Computed values

Cs2CdSnBr2Cl4 (I4/mmm) by HSE06@PBE => calculated band-gap energy 2.24 eV
BaSrCdO3 (Imm2), in the unit cell of BaSrCuO3 by DFT (PBEsol) (remark: doubtful: the gap is so narrow that the bands may be crossed or inverted) => calculated band-gap energy 0.09 eV
InPb2BiO6 (Fm-3m) by LAK => calculated band-gap energy 0.28 eV
bismuth selenide (R-3m) by WC => calculated band-gap energy 0.00 eV [measured: band gap 0.28 eV (tetradymite type)]
ScGe2SbTe5 (P3m1), -0.75% biaxial strain in the (0001) plane by GLLB-SC => calculated band-gap energy 0.73 eV
β-cristobalite silica (I-42d) by HSE06@PBE => calculated band-gap energy 7.54 eV [measured: SiO2 (amorphous, fused silica): band gap 9.0 eV (298 K)]
Cd2PCl (R3m), +2.4% biaxial strain in the (0001) plane by DFT (PBE) => calculated band-gap energy 0.00 eV
zinc-blende tin carbide (F-43m) by mBJ => calculated band-gap energy 1.13 eV
Sc2Ga2Al3N7 (Cm) by revPBE => calculated band-gap energy 2.09 eV
SrLaZnNbO6 (F-43m) by HSE06@PBE => calculated band-gap energy 5.34 eV
antipolar orthorhombic hafnium oxide by DFT (r2SCAN) => calculated band-gap energy 4.56 eV [measured: HfO2 (monoclinic, P21/c): band gap 5.7 eV]
CrGe2S3 (Immm), -2.4% strain applied along the [001] axis by DFT (PBEsol) => calculated band-gap energy 0.00 eV
ordered Cd0.5Hg0.25Zn0.25Te (P3m1), P3m1 configuration, 10% heteroatomic pairs by HSE06@PBE => calculated band-gap energy 0.78 eV
InSe, sheet by PBE+SOC => calculated band-gap energy 1.72 eV
Mn2Pt3Ni3 (P4mm), +3% strain applied along the [100] axis by DFT-LDA => calculated band-gap energy 0.00 eV
Pb3ZrO5 (I4/mcm), 6 GPa by DFT-LDA => calculated band-gap energy 1.26 eV